Calculations on Ar migration by the interstitial mechanism in rhombohedral LaAlO3 in R-3c (path: the lowest for long-range travel, charge 0) with r2SCAN (remark: rough, as the host's stress is far from linear; a rival form or path lies close; not checked against measurements) yield a lowest principal value of the saddle's elastic dipole less the ground state's orientation average (positive if it expands the crystal) of -6.3 eV, a middle principal value of the saddle's elastic dipole less the ground state's orientation average (positive if it expands the crystal) of 1.5 eV and a highest principal value of the saddle's elastic dipole less the ground state's orientation average (positive if it expands the crystal) of 18.7 eV. With r2SCAN, we obtain for interstitial silicon (Siᵢ) diffusion in cubic yttrium sesquioxide (path: the lowest for long-range travel, charge 0) (remark: a rival form or path lies close; not checked against measurements) a lowest principal value of the saddle's elastic dipole less the ground state's orientation average (positive if it expands the crystal) of -4.5 eV, a middle principal value of the saddle's elastic dipole less the ground state's orientation average (positive if it expands the crystal) of 1.7 eV and a highest principal value of the saddle's elastic dipole less the ground state's orientation average (positive if it expands the crystal) of 6.6 eV.